DFT results

[DFT-r2SCAN] lutetium ruthenium oxide (Lu₂RuO₆) (Pbca, orthorhombic): ΔEf = -2.56 eV atom⁻¹
[DFT-HSE06] aluminum vanadium oxide (AlV₂O₄) (I4̄m2, tetragonal): ΔEf = -2.87 eV atom⁻¹
[DFT-r2SCAN] RhSCl (F4̄3m, cubic): ΔEf = -0.75 eV atom⁻¹
[DFT-r2SCAN] copper tantalum oxide (Cu₄TaO₄) (P1, triclinic): ΔEf = -1.41 eV atom⁻¹
[DFT-HSE06] nickel cobalt oxide (NiCoO₂) (R3̄m, rhombohedral): ΔEf = -1.47 eV atom⁻¹
[DFT-r2SCAN] yttrium zinc germanide (Y₂Zn₆Ge₃) (P6̄2m, hexagonal): ΔEf = -0.44 eV atom⁻¹
[r²SCAN+U] cadmium nickel manganese oxide (Cd₃Ni₂Mn₃O₈) (C222, orthorhombic): ΔEf = -1.48 eV atom⁻¹
[r²SCAN+rVV10] bismuth tin oxide (Bi₂SnO₄) (P1, triclinic): ΔEf = -1.43 eV atom⁻¹
[r²SCAN+rVV10] ordered Sn₀.₇₅Ge₀.₂₅Te (I4̄3m, cubic): ΔEf = -0.21 eV atom⁻¹
[DFT-r2SCAN] TiTaCr (P4122): ΔEf = 0.06 eV atom⁻¹
[DFT-r2SCAN] YAuF6 (C2): ΔEf = -2.81 eV atom⁻¹
[DFT-r2SCAN] CeFe2BeB5 (Imm2): ΔEf = -0.38 eV atom⁻¹
[DFT-r2SCAN] K3DyF6 (P63/mmc): ΔEf = -3.40 eV atom⁻¹
[DFT-r2SCAN] strontium indium ruthenium oxide (SrIn₂RuO₆) (P2₁, monoclinic): ΔEf = -1.83 eV atom⁻¹
[r²SCAN+D4] Ge₃Sb₄ (P4̄3m, cubic): ΔEf = 0.12 eV atom⁻¹
[DFT-r2SCAN] calcium magnesium oxide (Ca₂MgO₃) (Pmn2₁, orthorhombic): ΔEf = -3.08 eV atom⁻¹
[r²SCAN+rVV10] In₂TeSe₂ (I4₁md, tetragonal): ΔEf = -0.58 eV atom⁻¹
[r²SCAN+rVV10] magnesium scandium telluride (MgSc₂Te₄) (C2/m, monoclinic): ΔEf = -1.30 eV atom⁻¹
[r²SCAN+U] hafnium tungsten oxide (HfWO₄) (Pmc2₁, orthorhombic): ΔEf = -2.83 eV atom⁻¹
[r²SCAN+rVV10] tungsten nickel phosphide (WNi₃P₄) (Pca2₁, orthorhombic): ΔEf = -0.45 eV atom⁻¹
[r²SCAN+rVV10] FeBSe3 (Pmn21): ΔEf = -0.10 eV atom⁻¹
[DFT-r2SCAN] yttrium zirconium iridium oxide (YZrIrO₆) (Cc, monoclinic): ΔEf = -2.58 eV atom⁻¹
[DFT-r2SCAN] gold titanium silicide (Au₂TiSi) (Pmmm, orthorhombic): ΔEf = -0.33 eV atom⁻¹
[HSE06+D3] titanium tungsten oxide (TiW₂O₇) (P1̄, triclinic): ΔEf = -2.30 eV atom⁻¹